First-principles data

formula; case; functional; remark; adsorption energy for molecular (undissociated) adsorption, negative if favorable [eV]
amorphous SiO₂ surface bearing 4.1 OH groups per nm²; "bis(ethylcyclopentadienyl)ruthenium adsorbed on a full inhibitor layer of trimethoxy(phenyl)silane (bound by SiPh(OMe)3 + H* → SiC8H11O2* + CH4O; 2.1 per nm²), less one molecule per cell,, slab cell with a surface area of 1.45 nm²"; ωB97M-V//r2SCAN+rVV10; "not checked against measurements; one patch of a glass that a learned potential made; the reference layer relaxed to a lower form; the slab has a lower form"; -1.10
bare W(110) surface; "tetrakis(dimethylamido)hafnium adsorbed on a full inhibitor layer of CF3COOH (bound by CF3COOH → C2OF3* + O* + ½ H2; 3.4 per nm²), less one molecule per cell,, slab cell with a surface area of 1.48 nm²"; rev-vdW-DF2//r2SCAN+rVV10; "not checked against measurements; the adsorbed precursor is ionized, so this holds only at about one per cell"; -1.27